Calculated properties

We ran r2SCAN meta-GGA on Ag2AsO4Rb (space group I-42m) and found that its unsigned quadrupole coupling constant (QCC) of O is 7.31 MHz and its frequency of the uppermost O NQR line is 2.08 MHz.

When V6Ga2N (space group I4/mmm) is calculated with r2SCAN meta-GGA, the unsigned quadrupole coupling constant (QCC) of N is 0.943 MHz and the frequency of the uppermost N NQR line is 0.708 MHz.

When AlNY2Zr (space group P4/mmm) is calculated with r2SCAN meta-GGA, the unsigned quadrupole coupling constant (QCC) of N is 0.544 MHz and the frequency of the uppermost N NQR line is 0.408 MHz.

When Ca2MgSn9 (space group P4/mmm) is calculated with r2SCAN meta-GGA, the unsigned quadrupole coupling constant (QCC) of Mg is 0.331 MHz and the frequency of the uppermost Mg NQR line is 0.099 MHz.

We ran r2SCAN meta-GGA on Nb2Ni3Ge (space group P63/mmc) and found that its unsigned quadrupole coupling constant (QCC) of Ni is 2.08 MHz, its frequency of the uppermost Ni NQR line is 1.15 MHz, its principal EFG component Vzz at the Ge site is -1.09 ×10²¹ V/m², its EFG asymmetry parameter η at the Ge site is 0.00, its unsigned quadrupole coupling constant (QCC) of Ge is 5.19 MHz and its frequency of the uppermost Ge NQR line is 0.864 MHz.

When Li2SrCdCl6 (space group C2/c) is calculated with r2SCAN+rVV10, the unsigned quadrupole coupling constant (QCC) of Sr is 25.3 MHz, the frequency of the uppermost Sr NQR line is 4.20 MHz, the principal EFG component Vzz at the Cd site is 5.53 ×10²¹ V/m² and the EFG asymmetry parameter η at the Cd site is 0.79.

When Ba2Mg15Zn2 (space group R-3m) is calculated with r2SCAN meta-GGA, the unsigned quadrupole coupling constant (QCC) of Zn is 4.26 MHz and the frequency of the uppermost Zn NQR line is 1.28 MHz.

When CaFeLaMoO6 (space group Pc) is calculated with r2SCAN+U, the unsigned quadrupole coupling constant (QCC) of La is 51.0 MHz, the frequency of the uppermost La NQR line is 10.4 MHz, the principal EFG component Vzz at the Fe site is -2.75 ×10²¹ V/m², the EFG asymmetry parameter η at the Fe site is 0.67, the principal EFG component Vzz at the Mo site is -9.68 ×10²¹ V/m² and the EFG asymmetry parameter η at the Mo site is 0.11.

We ran r2SCAN meta-GGA on AlGa2Ti3 (space group C2/c) and found that its unsigned quadrupole coupling constant (QCC) of Al is 7.62 MHz and its frequency of the uppermost Al NQR line is 2.27 MHz.

We ran r2SCAN meta-GGA on CGaTa2 MAX phase and found that its unsigned quadrupole coupling constant (QCC) of Ga is 53.0 MHz, its frequency of the uppermost Ga NQR line is 26.5 MHz, its principal EFG component Vzz at the C site is 0.18 ×10²¹ V/m² and its EFG asymmetry parameter η at the C site is 0.00.

We ran r2SCAN meta-GGA on AsCoOSm (space group P4/nmm) and found that its unsigned quadrupole coupling constant (QCC) of As is 4.91 MHz, its frequency of the uppermost As NQR line is 2.46 MHz, its principal EFG component Vzz at the O site is 1.28 ×10²¹ V/m², its EFG asymmetry parameter η at the O site is 0.00, its unsigned quadrupole coupling constant (QCC) of O is 0.790 MHz and its frequency of the uppermost O NQR line is 0.237 MHz.

We ran r2SCAN meta-GGA on Au2CaSr (space group P4/mmm) and found that its unsigned quadrupole coupling constant (QCC) of Ca is 1.26 MHz and its frequency of the uppermost Ca NQR line is 0.270 MHz.

We ran r2SCAN+rVV10 on C2H10F7N2Ta (space group C2/c) and found that its unsigned quadrupole coupling constant (QCC) of Ta is 607 MHz, its frequency of the uppermost Ta NQR line is 127 MHz, its principal EFG component Vzz at the C site is 3.59 ×10²¹ V/m² and its EFG asymmetry parameter η at the C site is 0.37.

When LuIn(BO3)2 (space group R-3) is calculated with r2SCAN meta-GGA, the unsigned quadrupole coupling constant (QCC) of In is 47.3 MHz, the frequency of the uppermost In NQR line is 7.89 MHz, the principal EFG component Vzz at the B site is 2.75 ×10²¹ V/m², the EFG asymmetry parameter η at the B site is 0.00, the unsigned quadrupole coupling constant (QCC) of B is 2.70 MHz and the frequency of the uppermost B NQR line is 1.35 MHz.

We ran r2SCAN+U on CoO6Sr3Y (space group R-3c) and found that its unsigned quadrupole coupling constant (QCC) of O is 4.37 MHz and its frequency of the uppermost O NQR line is 1.30 MHz.

We ran r2SCAN+rVV10 on K2NiCrSe4 (space group Fddd) and found that its unsigned quadrupole coupling constant (QCC) of Ni is 5.93 MHz, its frequency of the uppermost Ni NQR line is 2.98 MHz, its principal EFG component Vzz at the Cr site is 0.36 ×10²¹ V/m², its EFG asymmetry parameter η at the Cr site is 0.18, its unsigned quadrupole coupling constant (QCC) of Cr is 1.32 MHz and its frequency of the uppermost Cr NQR line is 0.665 MHz.